Calculated properties

Task: estimate the DFT-r2SCAN result for the Nb-doped (11-22)[1-100] symmetric tilt GB in hcp Ru (solute swapped for a Ru atom 1.2 Å from the plane of the boundary, one per 0.95 nm² of boundary area) (remark: this method missed its lab check).
Answer: energy of the segregated solute minus that of the solute on a substitutional site in bulk Ru -0.17 eV